Computed values

Crystal; Space group; Case; Method; Remark; Result
Sn2GeSeTe2; P3m1; -; PBE; -; "elastic stiffness coefficient c13 20.02 GPa; elastic stiffness coefficient c33 35.34 GPa; elastic stiffness coefficient c44 19.30 GPa; Poisson's ratio νH in the Hill approximation 0.252"
Li2CdCl4; Fd-3m; -; PBE+D3; -; average volume per atom 21.6 Å^3/atom
BN (boron nitride); P-6m2; V_N^× (site 2 of 2), 48-atom supercell; rev-vdW-DF2; -; "average nearest-neighbor outward relaxation at the defect site -0.106 Å; maximum displacement of a host atom from its unrelaxed position 0.106 Å"
ZrBr (zirconium(I) bromide); R-3m; sheet, thickness 1 layer; PBE+D3(BJ); -; cleavage energy Ecl 0.35 J/m2
ordered Mg0.5Zn0.5O; R-3m; -; r2SCAN; -; "a-axis length 3.001 Å; cell length c 14.63 Å"
ordered PbS0.5Te0.5; Cm; -; r2SCAN; -; ΔEf -0.57 eV/atom
NiFe5C2; C2; -; PET-OMat-S (machine-learned potential); -; bulk modulus 201 GPa
AlBN2(11-20) surface; P3m1; thickness t = 4.3 Å; PBE0@PBE; -; E_vac − E_CBM 2.63 eV
Ta2ScYO8; P2; O_i^×, supercell size: 24 atoms, reference: pure elements; MS2; doubtful: it includes the strain energy of another functional's geometry; ΔEf 0.98 eV
TaSiC2; P6_3mc; -; r2SCAN; -; density of states within about 0.4 eV of the Fermi energy 0.322 states/eV per atom
Bi2Sb2STe5; Cm; Ge substituting for Sb (site 1 of 2), 1 in 6; PBE+D3(BJ); -; "a-axis length 7.336 Å; b-axis length 4.217 Å; cell length c 19.82 Å; avg. dopant–NN distance (6 neighbors) 2.981 Å; relative change in mean atomic volume -1.457 %"
Al2CTe(11-20) surface; R3m; thickness t = 7.3 Å; PBEsol; -; E_surf 0.59 J/m2